Calculated properties

According to LAK on r²SCAN geometries, a Zn atom (bonded to 4 O; 2.55 Å from the defect) at an O vacancy (charge +2; the missing O was bonded to 2 In and 2 Zn; nearest metals Zn at 2.2 Å, In at 2.3 Å, In at 2.4 Å, Zn at 2.5 Å and Zn at 3.4 Å) in amorphous InGaZnO4 (remark: such values missed their lab check; a learned potential made the glass) has a ⁶⁷Zn quadrupolar coupling constant C_Q of 28.4 MHz.

According to PBEsol ΔSCF on r²SCAN+rVV10 geometries, a surface Cl atom (bonded to Al of the adsorbate; 2.5 Å above the adsorbate-free surface's top heavy atom) beside reacted AlMe2Cl (split into CH3AlCl2 (with Cl from the slab, with no bond to the surface) and CH3 (on Si)) on Si(100)-(2×1), with one Cl on each dimer atom (coverage 0.85 per nm²) (remark: its lab check passed, but had no case like this; other products may be lower) has a Cl 2p3/2 core ionization energy (relative to the vacuum level of the surface with no adsorbate, calibrated using one experimental peak) of 204.56 eV.

At the harmonic transition-state theory on r²SCAN+rVV10//rev-vdW-DF2 level, the CHC* + O* → C2* + OH* step on the (211) surface of Ir (remark: the same calculation in rev-vdW-DF2 missed its lab check on barriers) shows a log10 of the forward rate constant in site⁻¹ s⁻¹ at 200 °C and unit coverages of -10.5, a log10 of the forward rate constant in site⁻¹ s⁻¹ at 300 °C and unit coverages of -6.4, a log10 of the forward rate constant in site⁻¹ s⁻¹ at 400 °C and unit coverages of -3.4 and a log10 of the site-normalized backward rate constant in s⁻¹ at unit coverages, 300 °C of -3.1.

According to transition-state theory on rev-vdW-DF2//r²SCAN+rVV10, the reaction Ru(tmm)(CO)3 → C7H5O3Ru* + H* (by C-H scission; Ru(tmm)(CO)3 = tricarbonyl(trimethylenemethane)ruthenium) at a full inhibitor layer of 1,3-dimethylimidazol-2-ylidene (bound by IMe → C5H7N2* + ½ H2; 3.8 per nm²) on bare Ru(0001) surface (1.57 nm² cell, gas at 10 Pa) (remark: not checked against measurements; from a constrained structure, not a true saddle; the final products' energy is unknown; with estimated vibrations) has a log10 of the site-normalized net reaction rate in s⁻¹ at 150 °C, with competing channels neglected of -45.9, a log10 of the site-normalized net reaction rate in s⁻¹ at 250 °C, with competing channels neglected of -37.3 and a log10 of the site-normalized net reaction rate in s⁻¹ at 350 °C, with competing channels neglected of -31.5.

At the r²SCAN-D4//ωB97X-D3(BJ) level, BCl<sub>3</sub> + SiH<sub>3</sub> → BCl<sub>2</sub> + SiH<sub>3</sub>Cl (abstraction, gas phase) (remark: the same calculation in ωB97M-V missed its lab check on activation energies; the saddle lies below the separated products) shows a Δ‡H at 298 K (doublet PES, referenced to separated reactants) of 32.3 kJ mol⁻¹.

According to r²SCAN with HSE06 band edges, Pd on Zr's site in ZrO2 (Pca21) has a no-phonon line energy for hole trapping by the defect in charge state -2 of 2.80 eV, a reorganization energy for hole capture by the q = -2 defect of 1.12 eV, a ⟨ħω⟩ (h⁺ capture, initial q = -2) of 40 meV, a lower limit of the Huang-Rhys parameter for hole capture at q = -2 of 28.1, a classical activation energy for non-radiative capture of a hole by the defect with charge -2 of 0.62 eV and a FWHM at 300 K of the luminescence from hole capture by a centre of charge -2 of 0.62 eV.

According to hybrid DFT (HSE06), a threefold-coordinated Ga atom with one dangling bond and three N neighbours, near the interface between SiO<sub>2</sub> and GaN(1-100) (0.6 Å into the GaN from interface 1) (remark: one site in one model; one charge is only metastable; this method failed its lab check on Si and SiC) has a Fermi level position above the GaN VBM where the stable charge state changes between 0 and -1 of 3.74 eV.

According to RPBE-D3//r²SCAN+rVV10, MoO<sub>2</sub>Cl<sub>2</sub> on the fluorinated rutile SnO<sub>2</sub>(110) surface carrying 4.7 terminal and 4.7 bridging F atoms per nm² (coverage 0.78 per nm², reacted: MoO2FCl2 (with F from the surface, on F and Sn)) (remark: not checked against measurements; depends on the slab's thickness; other products may be lower) has an energy of reactive adsorption from the gas phase, negative for exothermic adsorption of -0.36 eV.

According to RPBE-D3//r²SCAN+rVV10, Ti(NMe2)4 adsorbed on a free monolayer of WSe2 (coverage 0.66 per nm², intact) (remark: not checked against measurements) has an adsorption energy (negative if bound) of -0.82 eV.

At the ωB97X-D3(BJ) level, gaseous HfCl(OMe)2⁺ (singlet, cation of: chlorodimethoxohafnium) shows a ZPE correction of 2.328 eV.

At the PBEsol on r²SCAN+rVV10 geometries level, a Pca2_1 Hf<sub>0.5</sub>Zr<sub>0.5</sub>O<sub>2</sub> (011) slab in vacuum (8 cation layers) (polar axis c, Hf and Zr in alternate planes, with 1 NH3 taken up on each face per 37 Å² cell) (remark: not checked against measurements; includes the effect of the field from its faces' net charge; it may have no barrier to the lower form; rough, as the bare film leaves this phase; only metastable) shows a [E(slab + n NH<sub>3</sub>) − E(bare slab) − n E(NH<sub>3</sub>)]/n of -0.313 eV.

According to PBEsol ΔSCF on r²SCAN+rVV10 geometries, a C atom (in a molecule with no bond to the surface; bonded to H, N and C; one of 2 alike) of intact adsorbed pyrrole on am-Al<sub>2</sub>O<sub>3</sub> with a surface OH concentration of 7.2 per nm² (coverage 0.90 per nm²) (remark: one small patch, and a learned potential made the glass; the surface is metastable, as it has a lower form; a bond of the surface opens) has a C 1s core ionization energy (relative to the vacuum level of the surface with no adsorbate, calibrated using one experimental peak) of 289.76 eV.

According to DFT (r2SCAN), interstitial B (B<sub>i</sub>) in α-quartz germanium dioxide (in the lowest form on its migration path) (remark: not checked against measurements) has a defect relaxation volume in charge state +1 at E<sub>F</sub> = E<sub>VBM</sub> of 13.2 Å³ and a relaxation volume in charge state +1 with the Fermi level at the conduction band minimum of 19.9 Å³.

According to rev-vdW-DF2, TiI4 adsorbed on the (110) facet of Al3Ti with Al as the terminating layer (remark: this method missed its lab check) has an adsorption energy E<sub>ads</sub> (negative = bound) of -2.44 eV and a ΔE<sub>f</sub> (vs. Ti(s), HI(g), H<sub>2</sub>(g)) of -6.93 eV.

At the r²SCAN+rVV10 on rescaled rev-vdW-DF2 geometries level, interstitial phosphorus just below the Al/Sc-terminated (111) surface of Al<sub>3</sub>Sc (1.1 P atoms/nm², most stable site up to 2.15 Å deep) (remark: the same calculation in rev-vdW-DF2 missed its lab check on pure metals; a host atom moved far off its site; metastable, as a structure with a displaced host atom lies over 1 eV lower) shows an energy of absorption per P atom from PH<sub>3</sub> gas with release of 3/2 H<sub>2</sub> gas (negative if exothermic) of 0.26 eV and an energy difference ΔE with respect to P at the surface adsorption site of 1.74 eV.

At the DD-r²SCAN level, a silicon divacancy (Va<sub>Si</sub>–Va<sub>Si</sub>) in 4H-silicon carbide (on the hexagonal site of Si and the hexagonal site of Si, net spin 6 μB at charge -2 and 5 μB at charge -3, in a metastable form at charge -2) (remark: the same atoms are lower as another defect; the spin is unsure; the pair isn't bound at some charges) shows an ε(2-/3-) − E<sub>v</sub> of 2.22 eV and an E<sub>c</sub> − ε(2-/3-) of 1.28 eV.

At the PBE0-D3(BJ)//ωB97X-D3(BJ) level, TaCl<sub>5</sub> + CH<sub>3</sub> → TaCl<sub>4</sub> + CH<sub>3</sub>Cl (abstraction, gas phase) (remark: the same calculation in ωB97M-V missed its lab check on activation energies; strong spin-orbit coupling is left out) shows a Δ‡H at 298 K (doublet PES, referenced to separated reactants) of 25.8 kJ mol⁻¹.

According to B2GP-PLYP-D3(BJ)//ωB97X-D3(BJ), the gas-phase ion-pair formation e⁻ + AsHEt → AsH⁻ + C2H5⁺ + e⁻ (remark: not checked against measurements) has a thermochemical threshold at 0 K of 9.46 eV.

At the ωB97M-V without VV10//ωB97X-D3(BJ) level, gaseous RuI(CO)4 (name: tetracarbonyliodoruthenium) shows an electric dipole moment of 3.12 D.

At the HSE06 on r²SCAN geometries level, an O atom (bonded to 4 In; 2.73 Å from the defect) at interstitial H (charge -1; as H on metal; nearest metals In at 2.0 Å, In at 2.0 Å, In at 2.5 Å, In at 3.0 Å and Zn at 3.1 Å) in amorphous indium gallium zinc oxide with an atomic ratio of In:Ga:Zn = 10:1:1 (remark: such values missed their lab check; a learned potential made the glass; usually not the lowest form at this charge) shows a ¹⁷O quadrupolar coupling constant C_Q of 2.95 MHz.

At the HISS level, an O vacancy near the interface of SiO2 on Si0.5Ge0.5(001) strained to Si (0.7 Å into the amorphous SiO2 from interface 2, at a site bonded to 2 Si) (remark: one site in one model; the same calculation in HSE06 missed its lab check) shows an effective U for charge state +1 of -1.39 eV.

According to DFT (r2SCAN), B1-phase AlN with B occupying 8.33% of cation sites (stress-free, one quasi-random Al44B4N48 cell) (remark: the same calculation in r2SCAN+rVV10 missed its lab check) has a total energy relative to the wurtzite structure of 410.6 meV per formula unit.

At the PBE0-D3(BJ)//ωB97X-D3(BJ) level, the product complex of the gas-phase abstraction Pt(CH3)2(cod) + OH → Pt(cyclo[CH2CH2CHCHCH2CHCHCH])(CH3)2 + H2O (doublet; cod: 1,5-cyclooctadiene) (remark: not checked against measurements) shows an enthalpy relative to the separated reactants at 298 K of -141.0 kJ mol⁻¹.

According to DFT (r2SCAN), one C atom replacing Si in the vicinity of the SiO<sub>2</sub>/4H-SiC(1-100) interface (1.1 Å into the 4H-SiC from interface 1, at a site bonded to 3 C + 1 O, Fermi level at the VBM of 4H-SiC, against graphite and Si) (remark: one site in one model; includes a wider rearrangement of the stack; its rebonding leaves an atom further out short of a bond; not checked against measurements) has a formation energy of the defect with charge q = +2 of 5.61 eV.

According to ωB97M-V//ωB97X-D3(BJ), the gas-phase dissociation AlMe2(NCO)⁺ → AlMe2⁺ + NCO (remark: not checked against measurements) has a D(0 K) of 2.07 eV.

According to optB88-vdW//r²SCAN+rVV10, bis(ethylcyclopentadienyl)ruthenium adsorbed on a full inhibitor layer of bis(dimethylamino)dimethylsilane (bound by SiMe2(NMe2)2 → SiC4H12N* + C2H6N*; 1.1 per nm²), less one molecule per cell, on bare TiN(100) surface (1.78 nm² cell) (remark: not checked against measurements) has an E<sub>ads</sub> of the molecule (negative = bound) of -1.21 eV.

According to r²SCAN + Landauer transport, C solute at a symmetric Σ11 (113)/[1-10] tilt boundary in BCC Mo (interstitial, 1.01 solute atoms per nm²) (remark: this method missed its lab check on pure metals' clean boundaries; may not be converged) has a change in specific resistance relative to the clean grain boundary of -0.028 fΩ m², a resistance-area product of 0.830 fΩ m², a mean electron reflection probability of 50.3 % and a Landauer conductance per unit area of 0.6063 ×10¹⁵ S/m².

At the r²SCAN with HSE06 band edges level, Cr on Al's site in wurtzite AlN (P63mc) (remark: less sure for a partly filled d or f shell; the host's gap may be too narrow; this method missed its lab check) shows an ε(-/2-) − E<sub>v</sub> of 5.11 eV and an E<sub>c</sub> − ε(-/2-) of 0.49 eV.

According to RPBE//rev-vdW-DF2, the loss of one H atom from adsorbed CH<sub>4</sub> to the Pt(111) surface, leaving CH<sub>3</sub>* and H* (remark: the reactant is unbound in this method, so this means little) has a barrier height from the adsorbed reactant to the transition state of 0.98 eV.

At the DFT (r2SCAN) level, the Al vacancy on Al-terminated fluorite AuAl2(111) (ideal cut, lowest-energy termination) (remark: not checked against measurements; this ideal face wouldn't be stable in equilibrium) shows a harmonic TST rate prefactor ν<sub>0</sub> of 33 THz and an imaginary-mode frequency magnitude ν<sub>i</sub> at the TS of 1.0 THz.

According to r²SCAN+rVV10, the reaction AlMe2(OiPr) → AlC4H10O* + CH3* (AlMe2(OiPr) = isopropoxodimethylaluminium) on bare W(110) (1.13 nm² cell) (remark: this method missed its lab check on barriers; an unconfirmed saddle) has a transition-state energy relative to the adsorbed state of 0.02 eV and a TS energy relative to separated reactants of -2.98 eV.

According to DD-PBE0 on HSE06 geometries, a vacant As site (Va<sub>As</sub>) in GaAs (gallium arsenide) (charge +2, spin 1/2, about C3v symmetry, nucleus: As with 4 Ga at 2.45 to 2.46 Å, 6.02 Å from the atom with the most spin, mean of 3 alike) (remark: this charge is never the stable one; rough, as it's sensitive to the k-mesh) has a C<sub>Q</sub>(⁷⁵As) of 14.0 MHz.